DFT (PBEsol) predicts that Mo₅Si₃ (space group I4/mcm) (W₅Si₃ prototype, [001] tensile loading, all other stresses zero) (remark: not checked against measurements; in r2SCAN an instability sets in before the peak) has a nominal tensile strain at the stress maximum of 37.5 %.